Computed values

formula	space group	method	volume per atom [Å³ per atom]
Mn2VO5	C2/c	r2SCAN+U	10